| Formula | System | Functional | Work function [eV] |
|---|---|---|---|
| Mg5Rh6Bi | (010) film, about 13 Å thick ({110} on the underlying cubic axes), with Cd for the outermost Mg | r²SCAN | 4.5 |